Calculated properties

1. Si₄Se₃S [C2, no. 5]: r2SCAN+rVV10 mixing energy relative to SiS and SiSe in the C2/m structure 0.893 meV/atom